Calculated properties

At the PBEsol level, Mg$_{5}$PdIn$_{2}$ (No. 139) (remark: doubtful) shows a ΔE$_{mix}$ vs. Pm-3m Pd$_{3}$In and Pm-3m Mg$_{3}$In of -44.24 meV atom⁻¹.
According to RPA@r²SCAN, Mg$_{2}$PdIn (No. 123) (remark: doubtful: the cell and its end members may not have kept one structure) has a ΔE$_{mix}$ vs. Pm-3m Pd$_{3}$In and Pm-3m Mg$_{3}$In of -158.6 meV atom⁻¹.